Ag2H2F5 [Immm] | HSE03 | density of states within about 0.2 eV of the Fermi level 0.375 states/eV per atom
ordered Mg0.5Zn0.5O [No. 115], (1 0 0)-oriented surface, 11.3-Å-thick slab | LDA | electron affinity 4.09 eV